{"compound": "rocksaline MgWN2", "method": "DFT (r2SCAN)", "energy of formation [eV/atom]": -1.08}
{"compound": "Nb4Pt4In3Ga", "space_group": "Pmm2", "method": "r²SCAN+rVV10", "energy of formation [eV/atom]": -0.46}